Simulation summary

At the rev-vdW-DF2 level, Ag2PF8 [C2/m, #12] shows a cell volume per atom of 13.8 Å3/atom.